Calculated properties

r²SCAN run on Ba2CuZn (P6_3/mmc), (10-10) slab, 11.5 Å film finished: specific surface energy = 0.59 J/m²
PBEsol run on La3PtTe2 (I4/mmm), (100) surface, 8.9 Å film finished: specific surface energy = 0.82 J/m²
LDA run on Zn2In3 (P4/mbm), (100) slab, 7.2 Å film finished: specific surface energy = 0.76 J/m²
BLYP run on Pd8AuIn2 (Immm), (010) slab, 10.6 Å film (remark: doubtful: it includes the strain energy of another functional's geometry) finished: specific surface energy = 0.93 J/m²
r²SCAN+rVV10 run on CrRh (P4/mmm), (110) surface, 9.2 Å film (remark: doubtful: it includes the strain energy of another functional's geometry) finished: specific surface energy = 1.89 J/m²
r²SCAN run on TaNb2Si2 (P4/mbm), (100) slab, 6.7 Å film finished: specific surface energy = 2.70 J/m²
MACE-MPA-0 (machine-learned potential) run on Ca2PtAu (P4/mmm), (110) surface, 7.4 Å film finished: specific surface energy = 0.62 J/m²
BEEF-vdW run on Mg4Pd2GaAl (P-6m2), (11-20) surface, 8.8 Å film (remark: doubtful: it includes the strain energy of another functional's geometry) finished: specific surface energy = 1.05 J/m²
LDA run on AgAlSe2 (R-3m), (10-10) surface, 6.4 Å film (remark: doubtful: it includes the strain energy of another functional's geometry) finished: specific surface energy = 0.38 J/m²
TPSS run on K2NaNbSe4 (I-42m), (100) slab, 15.9 Å film (remark: doubtful: it includes the strain energy of another functional's geometry) finished: specific surface energy = 0.12 J/m²
PET-OMat-S (machine-learned potential) run on Nb4Mo3Ru2 (P-3m1), (10-10) slab, 7.7 Å film finished: specific surface energy = 2.57 J/m²
PBEsol run on Mn2Fe (C2/c), (001) slab, 3.9 Å film finished: specific surface energy = 3.04 J/m²
PBEsol run on BaHfAs2 (R-3m), (11-20) slab, 10.0 Å film finished: specific surface energy = 0.91 J/m²
PBEsol run on Hf4C3N (P4/mmm), (110) slab, 11.4 Å film finished: specific surface energy = 1.83 J/m²
HSEsol run on Mo2CoNi2Si4 (P-3m1), (11-20) slab, 5.6 Å film (remark: doubtful: it includes the strain energy of another functional's geometry) finished: specific surface energy = 2.18 J/m²
r²SCAN run on layered LiRhO2, (11-20) slab, 7.6 Å film finished: specific surface energy = 2.34 J/m²
PBEsol run on RbNaSe (P4/nmm), (100) slab, 9.6 Å film finished: specific surface energy = 0.34 J/m²
r²SCAN run on ZrTiNi2Ge2 (R3m), (11-20) slab, 8.1 Å film finished: specific surface energy = 2.30 J/m²
PET-OMat-S (machine-learned potential) run on YHfPt4Ga2 (P-6m2), (11-20) slab, 10.7 Å film finished: specific surface energy = 1.36 J/m²
HSE06 run on TaMoNiAl (F-43m), (110) slab, 10.8 Å film (remark: doubtful: it includes the strain energy of another functional's geometry) finished: specific surface energy = 2.47 J/m²
r²SCAN run on MgTiN2 (R-3m), (11-20) slab, 7.5 Å film finished: specific surface energy = 2.75 J/m²
PBEsol run on Ni2MnGa (I4/mmm), (100) slab, 5.6 Å film finished: specific surface energy = 2.08 J/m²
r²SCAN run on MoRh2Al (P4/mmm), (110) slab, 6.0 Å film finished: specific surface energy = 2.64 J/m²
LDA run on Ga3NPSb (Imm2), (100) slab, 3.7 Å film finished: specific surface energy = 0.55 J/m²
PET-OMat-S (machine-learned potential) run on Sc3Rh (Pnma), (110) surface, 7.8 Å film finished: specific surface energy = 1.13 J/m²
PBEsol run on Ca5ZnO6 (C2/m), (010) surface, 14.9 Å film finished: specific surface energy = 1.45 J/m²
BEEF-vdW run on La3RhAu (Cmcm), (110) slab, 11.7 Å film (remark: doubtful: it includes the strain energy of another functional's geometry) finished: specific surface energy = 0.87 J/m²
PET-OMAD-S+D3(BJ) (machine-learned potential) run on pilsenite (Bi4Te3) (R-3m), (11-20) slab, 6.7 Å film finished: specific surface energy = 0.74 J/m²
EAM (force field) run on AgAl3 (Pmmn), (100) surface, 8.7 Å film finished: specific surface energy = 1.07 J/m²
PBEsol run on ScSeS (P-1), (100) slab, 11.2 Å film finished: specific surface energy = 0.67 J/m²
SevenNet-0 (machine-learned potential) run on MoIr2Co (I4/mmm), (100) slab, 3.8 Å film finished: specific surface energy = 1.98 J/m²
PET-OMAD-S (machine-learned potential) run on In5N2As2Sb (R3m), (11-20) slab, 8.0 Å film finished: specific surface energy = 0.26 J/m²